First-principles data

crystal & system & functional & remark & calculated centroid of the lowest minority-spin in-gap impurity band above the VBM [eV] & calculated lower edge of the lowest minority-spin in-gap impurity band relative to the VBM [eV] & calculated minority-spin lowest impurity band in the gap, top above the valence band maximum [eV] & occupancy f of the lowest minority-spin impurity band (IB) in the gap [%] & Mg site-projected fraction of the lowest minority-channel impurity band in the gap [%] & share of the lowest minority-spin intragap impurity band carried by the host atoms adjacent to the Mg dopant [%] \\
\hline
4H-SiC (P63mc) doped with magnesium to 1.3×10²¹ cm⁻³ (2.78% of the silicon sites) & neutral dopant in a periodic supercell, quasi-cubic site with 4 C neighbors, undoped r2SCAN lattice parameters, 3m site symmetry, without SOC & r2SCAN & not checked against measurements; another form is close in energy, and other methods may prefer it; the valence band edge is ill-defined & 0.38 & 0.23 & 0.74 & 5.0 & 6 & 45 \\